Simulation summary

At the DFT-PBEsol level, the (010) surface of Si2N2O [Cmc21] (8.3 Å film) shows a calculated band gap of 2.9 eV. At the DFT-PBE level, ordered Li₉Si₃.₅Ge₀.₅ [P3m1, No. 156] shows a calculated band gap of 0.0 eV. At the DFT (LDA) level, the (010) surface of AlB2N3 [Cm] (5.3 Å film) shows a calculated band gap of 2.6 eV. At the HSE06@PBE level, a (0 1 0)-oriented surface of ordered Na₀.₅Li₀.₅S [C2/m, No. 12] (9.2 Å film) shows a calculated band gap of 2.4 eV. At the DFT-PBEsol level, a (112̄0)-oriented surface of CoAg₂Sn₂ [P6̄m2, No. 187] (6.6 Å film) shows a calculated band gap of 0.0 eV. According to DFT (LDA), a (001)-oriented slab of LuS (about 11 Å thick, with Zr for the outermost Lu) has a calculated band gap of 0.0 eV. According to LAK, ordered Si₃Ge₀.₅Sn₁.₅C [Cm, No. 8] has a calculated band gap of 0.0 eV. According to hybrid DFT (HSE06), Sc₂InN₃ [P2₁/m, No. 11] has a calculated band gap of 2.4 eV.